Relaxed structures from a DFT study of these cases:
- a P vacancy with added O near the interface of Al2O3 on In-terminated InP(001)
- a P vacancy near the interface of Al2O3 on In-terminated InP(001)

They can include metastable forms and reference structures, such as a clean host or a free molecule. Learned potentials proposed many of the starting structures, and made any amorphous part.

A periodic cell (Al58H2In56O99P47, charge +1), relaxed in HSE06:
262
Lattice="11.8136 0 0 0 11.8136 0 0.3338 0.4991 31.6408" pbc="T T T"
In 6.407 5.733 0.004
In 0.511 0.141 0.072
O 7.876 10.836 0.116
In 8.963 3.086 0.154
In 2.736 3.345 0.247
In 11.485 6.322 0.171
In 6.073 0.032 0.455
In 8.918 9.233 0.917
In 2.922 9.092 0.967
P 4.513 4.757 1.578
P 7.417 1.781 1.714
P 10.285 4.661 1.703
P 1.541 1.72 1.824
P 1.354 7.423 1.849
P 7.31 7.487 1.775
P 10.641 10.782 1.868
P 4.537 10.626 2.039
In 8.97 0.312 3.216
In 11.819 3.204 3.192
In 5.901 3.274 3.157
In 3.054 6.083 3.231
In 8.843 6.097 3.261
In 0.044 9.117 3.324
In 2.975 0.33 3.387
In 5.97 8.989 3.374
P 1.542 4.625 4.703
P 10.36 7.587 4.725
P 7.501 10.57 4.693
P 4.542 1.774 4.751
P 10.375 1.778 4.761
P 7.385 4.641 4.752
P 4.423 7.581 4.798
P 1.552 10.563 4.802
In 6.006 0.225 6.18
In 11.849 0.253 6.204
In 3.01 3.185 6.222
In 8.889 3.207 6.237
In 0.068 6.131 6.177
In 5.946 6.122 6.239
In 8.927 9.09 6.213
In 3.002 9.096 6.278
P 1.538 1.7 7.697
P 7.45 1.694 7.713
P 4.486 4.641 7.72
P 10.397 4.677 7.692
P 1.512 7.605 7.714
P 7.435 7.62 7.693
P 4.519 10.578 7.693
P 10.395 10.572 7.697
In 3.024 0.221 9.162
In 8.935 0.228 9.185
In 5.98 3.173 9.184
In 11.871 3.186 9.153
In 2.998 6.116 9.159
In 8.921 6.152 9.164
In 5.963 9.086 9.175
In 11.856 9.1 9.18
P 4.496 7.561 10.637
P 7.44 10.565 10.649
P 4.497 1.694 10.656
P 10.428 1.707 10.665
P 1.524 4.659 10.653
P 7.472 4.655 10.666
P 10.391 7.613 10.667
P 1.534 10.577 10.662
In 6.003 0.248 12.127
In 3.006 3.169 12.09
In 8.986 3.206 12.14
In 5.968 6.103 12.14
In 11.865 6.128 12.132
In 2.973 9.006 12.061
In 8.895 9.085 12.118
In 11.908 0.263 12.17
P 4.47 10.489 13.466
P 7.475 1.772 13.599
P 4.47 4.591 13.627
P 1.498 7.603 13.642
P 7.47 7.551 13.612
P 10.385 10.572 13.565
P 1.565 1.801 13.692
P 10.475 4.648 13.693
In 3.017 11.936 14.928
In 9.035 0.349 15.019
In 2.922 6.013 15.028
In 5.936 9.067 14.953
In 5.967 3.176 15.133
In 8.983 6.128 15.143
In 11.684 8.992 15.086
In 0.206 3.337 15.288
O 1.643 4.785 16.339
P 7.503 10.583 16.314
P 4.886 1.177 16.364
P 1.351 10.66 16.388
P 4.496 7.495 16.473
P 7.47 4.594 16.633
P 10.484 1.745 16.684
P 10.576 7.357 16.696
In 2.874 9.044 17.538
In 8.931 8.968 17.573
In 6.326 6.435 17.925
In 3.412 1.832 18.133
In 0.261 0.343 18.193
In 8.871 3.042 18.191
In 1.577 5.602 18.23
O 1.417 7.645 18.319
In 6.519 11.853 18.284
O 7.283 8.11 18.605
O 1.462 1.999 18.746
O 7.826 1.414 19.155
O 4.402 3.278 19.179
O 2.913 10.157 19.177
O 8.568 10.271 19.305
H 9.553 4.083 19.378
O 3.259 5.89 19.603
O 4.102 0.774 19.825
O 0.706 4.57 19.817
Al 0.797 8.289 19.808
O 5.754 10.423 19.794
O 5.963 5.843 19.925
O 11.156 9.239 19.934
Al 7.142 9.294 19.924
Al 4.564 4.764 19.991
O 11.491 11.722 20.122
Al 1.103 2.873 20.237
Al 10.005 10.678 20.328
Al 3.998 10.877 20.28
O 11.725 7.04 20.773
Al 4.364 2.244 20.873
Al 7.912 1.423 20.976
O 11.378 2.465 20.978
O 2.181 8.289 20.96
O 6.216 2.189 21.149
Al 3.013 6.783 21.123
O 2.546 2.917 21.248
O 9.479 0.471 21.331
Al 0.364 5.478 21.318
O 7.064 8.237 21.383
Al 6.134 6.697 21.508
O 4.682 4.018 21.601
Al 10.784 8.395 21.591
O 9.41 9.613 21.641
O 8.487 3.064 21.709
Al 11.327 0.79 21.807
O 3.172 10.624 21.937
Al 10.215 3.245 22.117
O 2.029 5.607 22.051
O 4.466 6.878 22.062
Al 6.694 3.66 22.159
O 7.261 11.959 22.155
O 10.835 4.904 22.323
O 4.249 1.137 22.402
O 1.2 0.89 22.542
O 6.856 5.442 22.535
Al 2.094 9.255 22.489
Al 2.98 4.077 22.603
O 9.724 7.408 22.642
O 0.266 9.114 22.62
Al 8.328 8.603 22.722
Al 5.92 1.044 22.871
Al 8.9 11.516 23.021
Al 2.8 12.07 23.014
O 10.786 11.47 23.202
O 10.932 2.299 23.424
O 6.451 2.667 23.597
Al 10.157 6.021 23.62
O 2.789 8.083 23.678
O 1.537 3.73 23.76
O 4.066 4.754 23.871
O 8.457 10 23.893
Al 0.994 2.026 23.954
Al 3.728 6.561 23.995
Al 11.743 10.254 23.968
O 7.512 7.725 24.051
O 8.772 1.129 24.154
Al 7.128 6.034 24.249
O 1.765 10.352 24.153
O 8.843 5.207 24.427
O 2.72 1.214 24.547
O 6.114 0.428 24.617
O 11.627 6.357 24.56
Al 7.279 1.737 24.829
O 5.241 6.87 24.826
Al 1.093 5.111 24.866
Al 10.222 1.666 25.109
Al 2.345 8.963 25.159
Al 8.108 8.973 25.324
O 12.003 1.439 25.408
Al 4.965 4.525 25.378
O 6.698 4.769 25.405
O 2.524 5.982 25.355
O 10.951 9.59 25.388
O 6.309 9.587 25.611
O 9.388 7.615 25.753
Al 8.444 4.157 25.9
Al 11.298 7.786 25.855
O 10.152 3.356 25.963
Al 5.358 8.177 26.044
Al 3.626 1.389 26.072
O 4.547 2.953 26.126
Al 6.036 11.256 26.099
O 7.772 2.525 26.255
O 1.193 8.334 26.31
O 3.669 8.762 26.277
O 0.981 4.303 26.446
O 9.673 0.496 26.497
O 4.521 11.83 26.761
O 8.552 9.753 26.904
Al 10.226 10.548 26.881
Al 0.692 1.002 27.001
O 4.436 5.327 26.975
Al 2.561 5.105 27.137
Al 11.354 3.621 27.247
O 11.052 6.565 27.188
Al 9.285 6.673 27.239
O 6.533 7.458 27.216
O 12.009 11.199 27.229
O 2.334 1.449 27.314
O 8.599 5.078 27.434
O 6.889 12.121 27.432
Al 8.382 1.319 27.614
Al 2.552 8.121 27.686
Al 4.755 3.658 27.885
O 11.484 2.025 28.041
O 1.884 6.464 28.077
Al 5.516 6.339 28.232
Al 7.641 8.889 28.263
O 3.018 3.814 28.353
O 10.785 9.448 28.412
O 4.128 7.583 28.454
O 4.834 2.101 28.637
O 6.112 4.644 28.607
Al 12.051 6.167 28.552
O 6.072 9.689 28.625
Al 5.348 12.204 28.56
O 8.812 7.501 28.664
O 8.526 2.715 28.758
O 11.649 4.462 28.818
O 1.97 9.555 28.805
Al 0.376 10.396 28.762
Al 3.017 1.943 28.945
Al 7.836 4.283 28.909
O 9.182 12.167 29.056
O 3.654 11.968 29.344
Al 10.636 1.256 29.429
Al 5.13 8.559 29.536
Al 9.992 8.427 29.677
O 11.454 7.136 29.812
O 8.463 9.575 29.756
O 6.041 7.083 29.918
Al 2.99 10.513 29.944
O 11.773 11.741 29.892
Al 8.018 11.234 30.001
O 6.416 12.049 30.04
O 1.694 2.172 30.142
Al 0.539 3.524 30.184
O 8.066 4.849 30.623
O 10.872 2.528 30.723
O 4.121 9.364 30.679
H 4.228 3.09 30.831
O 1.258 4.761 31.208
O 10.351 8.46 31.429
O 2.085 10.834 31.408

A periodic cell (Al58H2In56O99P47, charge +1), relaxed in HSE06:
262
Lattice="11.8136 0 0 0 11.8136 0 0.3338 0.4991 31.6408" pbc="T T T"
In 6.425 5.701 0.009
In 0.506 0.13 0.066
O 7.883 10.822 0.093
In 8.979 3.062 0.16
In 2.738 3.313 0.229
In 11.486 6.307 0.169
In 6.079 0.017 0.432
In 8.917 9.219 0.901
In 2.928 9.085 0.98
P 4.523 4.72 1.573
P 7.429 1.752 1.714
P 10.3 4.638 1.707
P 1.55 1.695 1.822
P 1.365 7.4 1.848
P 7.325 7.462 1.778
P 10.645 10.754 1.869
P 4.559 10.611 2.041
In 8.979 0.283 3.218
In 5.912 3.244 3.156
In 11.834 3.178 3.192
In 3.069 6.052 3.223
In 8.857 6.072 3.264
In 0.051 9.089 3.323
In 2.988 0.307 3.383
In 5.985 8.964 3.373
P 1.564 4.591 4.706
P 10.378 7.553 4.733
P 7.515 10.539 4.702
P 4.555 1.745 4.757
P 10.392 1.746 4.761
P 7.401 4.61 4.753
P 4.44 7.549 4.794
P 1.569 10.533 4.799
In 6.016 0.193 6.184
In 11.866 0.219 6.203
In 3.028 3.152 6.233
In 8.907 3.173 6.235
In 0.09 6.092 6.176
In 5.963 6.091 6.239
In 8.943 9.057 6.215
In 3.021 9.063 6.272
P 1.558 1.656 7.708
P 7.47 1.658 7.713
P 4.506 4.612 7.731
P 10.421 4.635 7.694
P 1.54 7.562 7.711
P 7.454 7.583 7.7
P 4.535 10.539 7.701
P 10.418 10.532 7.699
In 3.032 0.166 9.177
In 8.949 0.184 9.18
In 6.006 3.141 9.184
In 11.893 3.144 9.16
In 3.025 6.09 9.173
In 8.948 6.112 9.161
In 11.881 9.049 9.17
In 5.985 9.052 9.182
P 4.523 1.649 10.64
P 10.448 1.649 10.664
P 1.538 4.634 10.657
P 7.503 4.625 10.671
P 4.522 7.539 10.662
P 10.42 7.57 10.672
P 1.551 10.491 10.681
P 7.479 10.511 10.664
In 6.021 0.201 12.111
In 3.036 3.134 12.062
In 9.019 3.163 12.127
In 6.017 6.091 12.147
In 2.996 8.952 12.124
In 8.935 9.027 12.139
In 11.887 6.102 12.15
In 11.894 11.974 12.16
P 4.504 10.464 13.492
P 1.582 1.694 13.58
P 7.512 1.714 13.566
P 4.516 4.568 13.573
P 10.384 10.495 13.645
P 10.515 4.596 13.702
P 1.545 7.497 13.73
P 7.523 7.523 13.671
In 3.089 11.98 14.919
In 5.993 3.12 15.048
In 5.976 9.065 14.995
In 8.968 0.273 15.068
In 2.955 5.834 15.113
In 11.845 9.022 15.134
In 0.267 3.186 15.19
In 8.944 5.961 15.157
O 1.895 4.284 16.194
P 4.65 1.469 16.442
P 1.454 10.716 16.423
P 7.263 10.758 16.442
P 4.542 7.437 16.453
P 10.47 1.707 16.619
P 7.416 4.547 16.651
P 10.445 7.432 16.71
In 3.004 2.979 17.521
In 2.943 9.004 17.477
In 8.781 9.13 17.546
In 6.319 6.423 17.983
In 0.311 0.487 18.166
In 8.855 2.983 18.152
O 1.395 7.943 18.422
In 6.033 0.366 18.463
O 1.407 2.218 18.626
O 7.266 8.123 18.6
In 11.812 6.454 18.681
O 7.772 1.415 19.12
O 4.326 3.38 19.079
H 9.63 4.101 19.227
O 2.707 10.115 19.3
O 8.621 10.237 19.349
O 3.367 6.058 19.65
O 4.267 0.705 19.721
O 0.591 4.742 19.82
Al 1.299 9.07 19.773
O 5.636 10.304 19.803
Al 7.12 9.316 19.924
Al 4.533 4.849 19.974
O 6.042 5.81 19.967
O 11.398 9.375 20.04
Al 1.043 3.041 20.14
O 11.518 11.837 20.078
Al 10.072 10.708 20.338
Al 3.964 10.871 20.319
Al 4.308 2.263 20.7
O 11.541 6.969 20.713
Al 7.917 1.447 20.94
O 11.371 2.544 20.956
O 6.196 2.21 21.067
Al 3.028 6.826 21.134
O 2.177 8.33 21.118
O 2.5 2.987 21.151
O 9.494 0.488 21.315
Al 0.358 5.516 21.418
O 7.099 8.246 21.379
O 4.668 4.014 21.546
Al 6.138 6.721 21.535
Al 10.889 8.415 21.575
O 9.491 9.603 21.622
O 8.479 3.088 21.659
Al 11.331 0.87 21.813
O 3.141 10.657 21.972
Al 10.199 3.285 22.113
Al 6.637 3.688 22.095
O 2.029 5.657 22.089
O 4.477 6.92 22.129
O 7.254 11.983 22.103
O 4.215 1.194 22.298
O 10.838 4.913 22.414
O 1.205 0.928 22.53
O 6.846 5.446 22.547
Al 2.988 4.089 22.559
Al 2.113 9.272 22.641
O 9.792 7.444 22.678
Al 8.386 8.597 22.698
O 0.294 9.085 22.711
Al 5.892 1.082 22.782
Al 8.906 11.525 22.992
Al 2.809 12.148 22.98
O 10.801 11.477 23.191
O 10.924 2.279 23.384
O 6.439 2.675 23.529
O 1.542 3.74 23.738
Al 10.159 6.061 23.679
O 4.079 4.754 23.842
O 2.836 8.111 23.785
Al 0.993 2.046 23.946
O 8.465 10.007 23.864
Al 3.76 6.568 23.979
O 7.53 7.722 24.029
Al 11.731 10.262 24.001
O 8.761 1.13 24.123
O 1.755 10.351 24.235
Al 7.133 6.03 24.254
O 8.842 5.214 24.448
O 2.736 1.245 24.523
O 6.081 0.44 24.553
O 11.657 6.371 24.59
Al 7.256 1.746 24.768
Al 1.115 5.111 24.865
O 5.258 6.845 24.86
Al 10.213 1.648 25.087
Al 2.357 8.982 25.253
Al 8.117 8.972 25.298
O 12.001 1.435 25.389
Al 4.954 4.557 25.375
O 6.695 4.753 25.401
O 2.556 5.951 25.372
O 10.946 9.586 25.416
O 6.307 9.582 25.592
O 9.399 7.598 25.742
O 10.145 3.334 25.949
Al 8.434 4.139 25.893
Al 11.314 7.785 25.878
Al 6.024 11.263 26.04
Al 3.631 1.403 26.054
O 4.54 2.971 26.114
Al 5.364 8.173 26.059
O 7.76 2.5 26.215
O 0.981 4.287 26.438
O 1.198 8.328 26.374
O 3.685 8.753 26.359
O 9.672 0.477 26.469
O 4.515 11.828 26.722
O 8.548 9.73 26.896
Al 10.218 10.535 26.89
Al 0.692 0.991 26.984
O 4.446 5.326 27.001
Al 2.568 5.088 27.139
Al 11.35 3.605 27.231
O 11.051 6.548 27.195
Al 9.286 6.653 27.229
O 6.525 7.456 27.241
O 12.009 11.193 27.238
O 2.334 1.441 27.294
O 8.599 5.057 27.431
O 6.882 12.097 27.393
Al 8.373 1.297 27.575
Al 2.56 8.091 27.745
Al 4.763 3.649 27.879
O 11.483 2.008 28.029
O 1.886 6.432 28.097
Al 5.516 6.327 28.259
Al 7.635 8.865 28.256
O 3.023 3.793 28.353
O 10.786 9.433 28.414
O 4.123 7.549 28.527
Al 5.352 12.18 28.53
O 4.839 2.08 28.61
O 6.117 4.628 28.626
Al 12.049 6.141 28.554
O 6.073 9.678 28.64
O 8.522 2.687 28.728
O 8.815 7.48 28.655
O 11.642 4.437 28.811
O 1.969 9.537 28.841
Al 0.378 10.381 28.767
Al 3.022 1.925 28.926
Al 7.842 4.258 28.905
O 9.182 12.136 29.02
O 3.659 11.948 29.321
Al 10.629 1.235 29.411
Al 5.146 8.548 29.565
Al 9.991 8.405 29.671
O 11.453 7.112 29.813
O 8.464 9.55 29.751
O 6.072 7.076 29.938
O 11.763 11.723 29.898
Al 3.001 10.506 29.956
Al 8.018 11.212 29.977
O 6.424 12.042 30.017
O 1.701 2.149 30.132
Al 0.541 3.497 30.169
O 8.081 4.815 30.624
O 10.872 2.502 30.713
O 4.139 9.367 30.701
H 4.244 3.051 30.832
O 1.26 4.728 31.201
O 10.352 8.439 31.425
O 2.104 10.84 31.423

A periodic cell (Al58H2In56O99P47, net moment 1 μB), relaxed in HSE06:
262
Lattice="11.8136 0 0 0 11.8136 0 0.3338 0.4991 31.6408" pbc="T T T"
In 6.425 5.694 0.012
In 0.504 0.118 0.071
O 7.87 10.81 0.1
In 8.974 3.051 0.154
In 2.737 3.305 0.24
In 11.486 6.293 0.168
In 6.067 0.01 0.432
In 8.908 9.205 0.899
In 2.922 9.073 0.978
P 4.508 4.728 1.568
P 7.409 1.753 1.704
P 10.28 4.636 1.7
P 1.528 1.694 1.82
P 1.349 7.399 1.844
P 7.304 7.462 1.772
P 10.627 10.752 1.86
P 4.538 10.613 2.035
In 8.955 0.28 3.211
In 5.887 3.243 3.15
In 11.804 3.174 3.189
In 3.045 6.052 3.225
In 8.832 6.07 3.258
In 11.841 9.088 3.318
In 2.96 0.304 3.381
In 5.96 8.965 3.369
P 4.52 1.752 4.742
P 1.524 4.596 4.69
P 7.366 4.617 4.74
P 10.342 7.56 4.717
P 7.483 10.545 4.688
P 10.355 1.75 4.753
P 4.407 7.559 4.785
P 1.534 10.539 4.79
In 5.975 0.197 6.173
In 11.825 0.222 6.201
In 2.981 3.154 6.22
In 8.864 3.179 6.23
In 5.926 6.098 6.233
In 11.86 6.096 6.166
In 8.903 9.06 6.208
In 2.98 9.07 6.27
P 1.51 1.668 7.693
P 7.412 1.673 7.692
P 4.444 4.629 7.7
P 10.369 4.652 7.677
P 1.486 7.572 7.687
P 7.409 7.596 7.686
P 10.369 10.539 7.683
P 4.486 10.556 7.685
In 11.839 3.16 9.148
In 2.981 0.181 9.177
In 8.893 0.199 9.159
In 5.929 3.153 9.161
In 2.968 6.103 9.159
In 8.897 6.126 9.165
In 11.824 9.047 9.163
In 5.929 9.062 9.172
P 4.451 1.684 10.635
P 10.374 1.679 10.624
P 7.402 4.65 10.628
P 1.48 4.653 10.635
P 4.451 7.559 10.636
P 1.494 10.498 10.648
P 7.414 10.536 10.631
P 10.374 7.576 10.67
In 5.955 0.223 12.094
In 2.949 3.162 12.078
In 8.915 3.19 12.081
In 5.935 6.113 12.138
In 2.925 8.963 12.117
In 8.866 9.049 12.113
In 11.829 12 12.112
In 11.838 6.091 12.174
P 7.451 1.722 13.544
P 4.431 10.499 13.46
P 1.466 1.728 13.552
P 4.444 4.59 13.595
P 10.357 4.618 13.634
P 7.426 7.565 13.621
P 10.321 10.538 13.577
P 1.497 7.519 13.727
In 2.992 12.018 14.87
In 5.97 3.151 15.046
In 5.949 9.151 14.97
In 8.892 0.256 15.056
In 8.962 6.139 15.147
In 11.682 9.001 15.101
In 11.846 3.172 15.175
In 3.045 6.006 15.16
P 1.357 10.739 16.341
P 4.645 1.421 16.391
P 4.556 7.606 16.495
P 7.241 10.748 16.467
P 10.373 1.616 16.648
P 7.433 4.58 16.598
P 10.493 7.447 16.712
O 2.389 4.802 16.872
In 8.817 9.098 17.515
In 2.894 9.167 17.48
In 3.077 2.887 17.562
In 6.338 6.432 17.924
In 8.808 2.963 18.131
In 0.325 0.445 18.164
O 1.477 7.832 18.334
In 1.595 5.835 18.447
In 6.022 0.302 18.46
O 7.281 8.103 18.584
O 1.46 2.149 18.686
O 7.728 1.383 19.132
O 4.366 3.327 19.143
H 9.527 3.99 19.311
O 2.565 10.077 19.328
O 8.588 10.225 19.353
O 4.267 0.656 19.745
O 3.323 5.981 19.725
Al 1.155 8.723 19.827
O 5.575 10.228 19.781
O 0.73 4.64 19.891
O 6.008 5.849 19.943
Al 7.099 9.293 19.888
Al 4.591 4.797 20.013
O 11.324 9.349 19.979
O 11.508 11.814 20.077
Al 1.107 2.931 20.224
Al 10.059 10.68 20.303
Al 3.888 10.804 20.289
Al 4.344 2.212 20.735
O 11.947 7.147 20.78
Al 7.93 1.422 20.939
O 11.399 2.499 20.99
O 6.219 2.191 21.106
O 2.359 8.351 21.116
O 2.568 2.923 21.218
O 9.504 0.481 21.319
Al 3.085 6.814 21.253
Al 0.425 5.574 21.372
O 7.135 8.241 21.367
Al 6.198 6.712 21.526
O 4.713 4.014 21.59
Al 10.93 8.422 21.553
O 8.503 3.067 21.687
O 9.527 9.639 21.66
Al 11.344 0.813 21.777
O 3.162 10.677 21.99
Al 10.232 3.283 22.11
Al 6.691 3.662 22.122
O 2.096 5.623 22.145
O 7.273 11.96 22.119
O 4.555 6.879 22.165
O 4.249 1.196 22.342
O 10.877 4.939 22.325
O 1.209 0.918 22.541
O 6.908 5.431 22.532
Al 3.036 4.055 22.604
O 9.824 7.427 22.613
Al 2.16 9.287 22.626
Al 8.419 8.602 22.681
O 0.342 9.148 22.666
Al 5.924 1.065 22.803
Al 8.933 11.504 22.983
Al 2.829 12.158 22.988
O 10.823 11.503 23.216
O 10.937 2.342 23.439
O 6.468 2.665 23.562
Al 10.202 6.045 23.619
O 1.575 3.724 23.766
O 2.862 8.094 23.778
Al 0.981 2.046 23.948
O 4.115 4.734 23.889
O 8.486 9.997 23.875
Al 3.788 6.547 24.023
O 7.572 7.71 24.013
Al 11.77 10.277 23.993
O 8.785 1.108 24.134
Al 7.188 6.019 24.237
O 1.786 10.343 24.253
O 8.898 5.205 24.428
O 2.75 1.239 24.538
O 6.108 0.427 24.575
O 11.675 6.363 24.573
Al 7.289 1.726 24.785
Al 1.135 5.105 24.864
O 5.29 6.846 24.877
Al 10.234 1.645 25.087
Al 2.375 8.966 25.245
Al 8.136 8.963 25.294
O 12.018 1.419 25.399
Al 5.013 4.524 25.392
O 6.748 4.757 25.399
O 2.569 5.955 25.385
O 10.973 9.579 25.4
O 6.329 9.571 25.6
O 9.415 7.6 25.749
Al 8.476 4.134 25.89
Al 11.33 7.776 25.865
O 10.168 3.328 25.971
Al 3.652 1.39 26.06
O 4.585 2.947 26.135
Al 5.384 8.168 26.07
Al 6.048 11.251 26.054
O 7.789 2.499 26.224
O 1.001 4.287 26.445
O 1.215 8.313 26.37
O 3.701 8.745 26.359
O 9.692 0.473 26.485
O 4.537 11.817 26.739
O 8.566 9.727 26.895
Al 10.238 10.527 26.879
Al 0.714 0.981 26.989
O 4.472 5.311 27
Al 2.589 5.084 27.139
Al 11.377 3.597 27.239
O 11.071 6.543 27.189
Al 9.307 6.651 27.23
O 12.03 11.182 27.237
O 2.356 1.435 27.302
O 6.546 7.453 27.253
O 8.62 5.056 27.43
O 6.902 12.096 27.405
Al 8.394 1.296 27.584
Al 2.573 8.084 27.74
Al 4.781 3.638 27.893
O 11.509 2.001 28.038
O 1.906 6.425 28.102
Al 5.534 6.319 28.261
Al 7.65 8.86 28.253
O 3.041 3.789 28.356
O 10.799 9.428 28.413
O 4.138 7.54 28.522
Al 5.361 12.175 28.534
O 4.853 2.074 28.633
O 6.135 4.621 28.63
Al 12.065 6.138 28.552
O 6.085 9.673 28.64
O 8.542 2.687 28.739
O 8.832 7.476 28.656
O 11.655 4.435 28.816
O 1.981 9.527 28.839
Al 0.391 10.373 28.766
Al 3.034 1.92 28.936
Al 7.862 4.259 28.903
O 9.189 12.139 29.038
O 3.666 11.941 29.328
Al 10.643 1.229 29.413
Al 5.157 8.541 29.564
Al 10.004 8.402 29.67
O 8.476 9.549 29.749
O 11.47 7.113 29.81
O 6.081 7.07 29.939
O 11.774 11.715 29.896
Al 3.008 10.497 29.957
Al 8.022 11.208 29.982
O 6.426 12.032 30.02
O 1.71 2.147 30.135
Al 0.547 3.491 30.174
O 8.09 4.819 30.622
O 10.88 2.495 30.716
O 4.145 9.357 30.7
H 4.243 3.031 30.849
O 1.261 4.726 31.205
O 10.351 8.427 31.426
O 2.101 10.828 31.417
